Computed values

With ωB97X-D3(BJ), we obtain for gaseous GaF2Br (name: bromodifluorogallium) a stockholder (Hirshfeld) charge on Ga of 0.68 e, a q_Hirshfeld per F atom of -0.29 e and a stockholder (Hirshfeld) charge on Br of -0.11 e.

With ωB97X-D3(BJ), we obtain for gaseous Ga(O2CH)2 (name: bis(formato)gallium) a stockholder (Hirshfeld) charge on Ga of 0.49 e, a Hirshfeld charge on each formato ligand of -0.24 e, a Hirshfeld spin population on the Ga atom of 0.74 and a Hirshfeld spin population on each formato ligand of 0.13.

Calculations on gaseous GaH3(CO)⁻ (doublet, anion of: carbonyltrihydridogallium) with ωB97X-D3(BJ) yield a stockholder (Hirshfeld) charge on Ga of 0.08 e, a q_Hirshfeld per H atom of -0.21 e, a Hirshfeld charge of the carbonyl ligand of -0.45 e, a Hirshfeld spin population on the Ga atom of 0.17, a Hirshfeld atomic spin population of each H of 0.01 and a spin population (Hirshfeld) of coordinated CO of 0.79.

Calculations on gaseous GaH(NH3) (name: amminehydridogallium) with ωB97X-D3(BJ) yield a stockholder (Hirshfeld) charge on Ga of 0.03 e, a charge from Hirshfeld population analysis on the lone H bound to the central Ga of -0.23 e and a Hirshfeld charge on the NH3 ligand of 0.20 e.

With ωB97X-D3(BJ), we obtain for gaseous Ga(OH)3⁺ (doublet, cation of: trihydroxogallium) a stockholder (Hirshfeld) charge on Ga of 0.93 e, a least positive Hirshfeld partial charge on a hydroxide ligand of -0.08 e, a max q_Hirshfeld(OH ligand) of 0.09 e, a Hirshfeld spin population on the Ga atom of 0.00, a lowest spin population of any hydroxido ligand from Hirshfeld analysis of 0.00 and a highest Hirshfeld spin population ρ_spin on a single OH ligand of 0.53.

Calculations on gaseous Ga(EtCp)Me (name: (ethylcyclopentadienyl)(methyl)gallium) with ωB97X-D3(BJ) yield a stockholder (Hirshfeld) charge on Ga of 0.28 e, a total Hirshfeld charge of the C2H5C5H4 fragment of -0.15 e, a net Hirshfeld charge on the Me ligand of -0.13 e, a Hirshfeld spin population on the Ga atom of 0.60, a Hirshfeld spin population on the ethylcyclopentadienyl ligand of 0.15 and a Hirshfeld spin population on CH₃ of 0.25.

Calculations on gaseous GaMe2Et (name: ethyldimethylgallium) with ωB97X-D3(BJ) yield a stockholder (Hirshfeld) charge on Ga of 0.52 e, a q_Hirshfeld per Me ligand of -0.17 e and a Hirshfeld (stockholder) charge of the coordinated ethyl group of -0.16 e.

Calculations on gaseous GaH3(AsH3) (name: (arsine)trihydridogallium) with ωB97X-D3(BJ) yield a stockholder (Hirshfeld) charge on Ga of 0.17 e, a Hirshfeld charge of each terminal hydrogen attached directly to the central gallium of -0.14 e and a Hirshfeld charge on the arsine ligand of 0.26 e.

Calculations on gaseous GaPhCl2⁻ (doublet, anion of: dichloro(phenyl)gallium) with ωB97X-D3(BJ) yield a stockholder (Hirshfeld) charge on Ga of 0.15 e, a Hirshfeld charge on the phenyl ligand of -0.39 e, a q_Hirshfeld per Cl atom of -0.38 e, a Hirshfeld spin population on the Ga atom of 0.69, a Hirshfeld spin population on the phenyl ligand of 0.14 and a Hirshfeld atomic spin population of each Cl of 0.09.

With ωB97X-D3(BJ), we obtain for gaseous GaMe(nPr) (name: methyl(propyl)gallium) a stockholder (Hirshfeld) charge on Ga of 0.29 e, a net Hirshfeld charge on the Me ligand of -0.16 e, a Hirshfeld charge on the propyl ligand of -0.13 e, a Hirshfeld spin population on the Ga atom of 0.73, a Hirshfeld spin population on CH₃ of 0.12 and a Hirshfeld spin population on the propyl ligand of 0.14.

Calculations on gaseous Ga(iPr)3⁺ (doublet, cation of: triisopropylgallium) with ωB97X-D3(BJ) yield a stockholder (Hirshfeld) charge on Ga of 0.59 e, a least positive Hirshfeld charge on one isopropyl ligand of 0.04 e, a most positive Hirshfeld charge on one isopropyl ligand of 0.33 e, a Hirshfeld spin population on the Ga atom of 0.14, a lowest Hirshfeld spin population on one isopropyl ligand of 0.06 and a highest Hirshfeld spin population on one isopropyl ligand of 0.74.

Calculations on gaseous GaH(AsH3) (name: (arsine)hydridogallium) with ωB97X-D3(BJ) yield a stockholder (Hirshfeld) charge on Ga of 0.07 e, a charge from Hirshfeld population analysis on the lone H bound to the central Ga of -0.20 e and a Hirshfeld charge on the arsine ligand of 0.13 e.

Calculations on gaseous Ga(NEt2)3⁻ (doublet, anion of: tris(diethylamido)gallium) with ωB97X-D3(BJ) yield a stockholder (Hirshfeld) charge on Ga of 0.28 e, a Hirshfeld charge on each diethylamido ligand of -0.43 e, a Hirshfeld spin population on the Ga atom of 0.57 and a Hirshfeld spin population on each diethylamido ligand of 0.14.

Calculations on gaseous GaH(OH)2⁻ (doublet, anion of: hydridodihydroxogallium) with ωB97X-D3(BJ) yield a stockholder (Hirshfeld) charge on Ga of 0.01 e, a charge from Hirshfeld population analysis on the lone H bound to the central Ga of -0.20 e, a least positive Hirshfeld partial charge on a hydroxide ligand of -0.41 e, a max q_Hirshfeld(OH ligand) of -0.39 e, a Hirshfeld spin population on the Ga atom of 0.74 and a spin population (Hirshfeld) of the terminal hydrogen attached to the central gallium of 0.10.

With ωB97X-D3(BJ), we obtain for gaseous Ga(allyl)Me2 (name: (allyl)dimethylgallium) a stockholder (Hirshfeld) charge on Ga of 0.48 e, an allyl Hirshfeld charge of -0.15 e and a q_Hirshfeld per Me ligand of -0.17 e.

Calculations on gaseous GaCl2(NSi2H6)⁺ (doublet, cation of: dichloro(disilylamido)gallium) with ωB97X-D3(BJ) yield a stockholder (Hirshfeld) charge on Ga of 0.64 e, a q_Hirshfeld per Cl atom of -0.08 e, a Hirshfeld charge on the disilylamido ligand of 0.52 e, a Hirshfeld spin population on the Ga atom of 0.03, a Hirshfeld atomic spin population of each Cl of 0.01 and a Hirshfeld spin population on the disilylamido ligand of 0.96.

Calculations on gaseous Ga(OMe)3 (name: trimethoxogallium) with ωB97X-D3(BJ) yield a stockholder (Hirshfeld) charge on Ga of 0.69 e and a charge on each OCH3 ligand (Hirshfeld) of -0.23 e.

With ωB97X-D3(BJ), we obtain for gaseous GaH2(NEtMe)⁺ (doublet, cation of: (ethylmethylamido)dihydridogallium) a stockholder (Hirshfeld) charge on Ga of 0.58 e, a Hirshfeld charge of each terminal hydrogen attached directly to the central gallium of -0.07 e, a q_Hirshfeld(NEtMe) of 0.55 e, a Hirshfeld spin population on the Ga atom of 0.02, a Hirshfeld ρs per terminal H at the central Ga of 0.01 and an integrated Hirshfeld spin density on the ethylmethylamido ligand of 0.95.

Calculations on gaseous GaH(PH3) (name: hydrido(phosphine)gallium) with ωB97X-D3(BJ) yield a stockholder (Hirshfeld) charge on Ga of 0.06 e, a charge from Hirshfeld population analysis on the lone H bound to the central Ga of -0.20 e and a net Hirshfeld charge of the phosphine fragment of 0.14 e.